GaGeSb in Imm2 was studied in r2SCAN+rVV10, where its magnetic moment equals 0.00 μB/atom.

CrRuTe3 in P2/c was studied in r2SCAN+rVV10, where its formation energy equals -0.28 eV/atom.

Within HSE06 hybrid DFT, Fe5ZrO8 in R3m is found to have a computed least direct gap of 1.85 eV, a density of 5.25 g/cm³ and an energy above competing phases of 50 meV/atom.

Within r2SCAN+rVV10, Bi2GeS5 in R-3m is found to have a magnetic moment of 0.00 μB/atom.

Within r2SCAN+rVV10, Sr3Ag2Hg2P4 in P-3m1 is found to have a computed band gap of 0.00 eV.

Within r2SCAN meta-GGA, Mn5Al2Si3 in P21 is found to have a density of 5.41 g/cm³, an energy above competing phases of 80 meV/atom, a cohesive energy of 4.00 eV/atom and a states at Fermi level of 0.40 per eV per atom.

Within r2SCANh, Be4Ga2Ge3SiN10 in P21 is found to have a volume of 9.4 Å³/atom.

K3PtI in P-6m2 was studied in HSE06 hybrid DFT, where its computed least direct gap equals 2.63 eV.